Ru (#194), cleavage through a sheet of Ir on Ru sites in the (0001) plane, 3.95 Ir atoms/nm² (1 per 4 primitive surface cells), charge-neutral supercell, cleaved between atomic layers 2.13 Å apart by PBEsol on rescaled r²SCAN geometries (remark: not checked against measurements) -> change in work of separation per Ir solute atom vs. the undoped crystal, without surface relaxation -0.28 eV, critical stress σc for rigid cleavage, estimated at the r²SCAN peak-stress opening 41.8 GPa, relative change in peak traction compared with the pure crystal, estimated at the r2SCAN peak opening -0.8 %